DFT results

Calculations on one Rh atom on suspended single-layer 1H-MoS₂ with a pair of neighbouring V_S in the upper face (adsorbed state reached from the upper face, periodic substrate layer of 79 atoms) with HSE06+rVV10 on r²SCAN+rVV10 geometries yield a highest occupied level relative to vacuum on the atom side of -6.01 eV and a lowest unoccupied level relative to vacuum on the atom side of -4.59 eV.
Calculations on one Pd atom on free-standing monolayer 1H-MoS2 with three empty S columns about one ring (where it lands, in a periodic sheet of 75 atoms) with r²SCAN+rVV10 yield a highest occupied level relative to vacuum on the atom side of -5.71 eV and a lowest unoccupied level relative to vacuum on the atom side of -5.37 eV.
With HSE06+rVV10 on r²SCAN+rVV10 geometries, we obtain for one Y atom on free-standing monolayer 1T-SnS2 with two S vacancies, one in each face and as close as they can be (where it lands, in a periodic sheet of 46 atoms) a highest occupied level relative to vacuum on the atom side of -5.66 eV and a lowest unoccupied level relative to vacuum on the atom side of -4.78 eV.
With HSE06+rVV10 on r²SCAN+rVV10 geometries, we obtain for single Li atom on freestanding 1T-SnS₂ monolayer with two S vacancies at nearest sites on opposite faces (as adsorbed, periodic sheet model with 46 atoms) a highest occupied level relative to vacuum on the atom side of -5.17 eV and a lowest unoccupied level relative to vacuum on the atom side of -4.53 eV.
Calculations on one Hf atom on a free-standing 1H-WS₂ sheet missing one complete WS_6 trigonal prism (as adsorbed, periodic sheet model with 74 atoms) with r²SCAN+rVV10 yield a highest occupied level relative to vacuum on the atom side of -5.59 eV and a lowest unoccupied level relative to vacuum on the atom side of -5.32 eV.
With r²SCAN+rVV10, we obtain for one Sn adatom on free-standing monolayer 1H-MoS₂ with a 21.8° pentagon/heptagon tilt grain boundary (S-S bonded) (as adsorbed, periodic sheet model with 120 atoms) (remark: the cell has a second, opposite boundary; the spin state depends on the k-mesh) a highest occupied level relative to vacuum on the atom side of -5.21 eV and a lowest unoccupied level relative to vacuum on the atom side of -5.14 eV.
With r²SCAN+rVV10, we obtain for single Ag atom on freestanding 1T-HfS₂ monolayer with two S vacancies at nearest sites on opposite faces (as adsorbed, periodic sheet model with 46 atoms) a highest occupied level relative to vacuum on the atom side of -4.91 eV and a lowest unoccupied level relative to vacuum on the atom side of -4.80 eV.
With r²SCAN+rVV10, we obtain for one Al atom on free-standing monolayer 1H-WS2 with two neighbouring S vacancies in the upper face (where it lands from above, in a periodic sheet of 79 atoms) a highest occupied level relative to vacuum on the atom side of -5.49 eV and a lowest unoccupied level relative to vacuum on the atom side of -4.84 eV.
Calculations on one Cr atom on free-standing pristine monolayer 1H-WSe2 (where it lands, in a periodic sheet of 81 atoms) with r²SCAN+rVV10 yield a highest occupied level relative to vacuum on the atom side of -4.14 eV and a lowest unoccupied level relative to vacuum on the atom side of -3.65 eV.
Calculations on single Ag atom on unsupported 1H-phase WS₂ monolayer with a W vacancy and three of the S atoms bonded to it also missing, cut from the upper face (adsorbed state reached from the upper face, periodic substrate layer of 77 atoms) with r²SCAN+rVV10 yield a highest occupied level relative to vacuum on the atom side of -5.27 eV and a lowest unoccupied level relative to vacuum on the atom side of -4.92 eV.
With HSE06+rVV10 on r²SCAN+rVV10 geometries, we obtain for Y single atom on suspended monolayer h-BN containing a four-atom vacancy cluster (N + 3 nearest neighbours) (as adsorbed, periodic sheet model with 68 atoms) a highest occupied level relative to vacuum on the atom side of -6.38 eV and a lowest unoccupied level relative to vacuum on the atom side of -5.47 eV.
Calculations on Nb adatom on a free-standing 1H-WS₂ monolayer containing a single top-layer S vacancy (adsorbed state reached from the upper face, periodic substrate layer of 80 atoms) with HSE06+rVV10 on r²SCAN+rVV10 geometries yield a highest occupied level relative to vacuum on the atom side of -5.23 eV and a lowest unoccupied level relative to vacuum on the atom side of -3.59 eV.
Calculations on one Sb atom on free-standing pristine monolayer 1H-WS2 (where it lands, in a periodic sheet of 81 atoms) with HSE06+rVV10 on r²SCAN+rVV10 geometries yield a highest occupied level relative to vacuum on the atom side of -5.77 eV and a lowest unoccupied level relative to vacuum on the atom side of -3.81 eV.
With r²SCAN+rVV10, we obtain for one W atom on free-standing monolayer 1H-WSe2 with a vacancy of one W and all its six Se neighbours (as adsorbed, periodic sheet model with 74 atoms) a highest occupied level relative to vacuum on the atom side of -5.20 eV and a lowest unoccupied level relative to vacuum on the atom side of -4.52 eV.
With r²SCAN+rVV10, we obtain for one K adatom on free-standing monolayer 1H-MoS₂ with a 21.8° pentagon/heptagon tilt grain boundary (S-S bonded) (as adsorbed, periodic sheet model with 120 atoms) (remark: the cell has a second, opposite boundary; the spin state depends on the k-mesh) a highest occupied level relative to vacuum on the atom side of -4.87 eV and a lowest unoccupied level relative to vacuum on the atom side of -4.81 eV.
With r²SCAN+rVV10, we obtain for one In atom on free-standing pristine monolayer 1T-PtSe2 (where it lands, in a periodic sheet of 48 atoms) (remark: the spin state depends on the k-mesh) a highest occupied level relative to vacuum on the atom side of -4.34 eV and a lowest unoccupied level relative to vacuum on the atom side of -4.13 eV.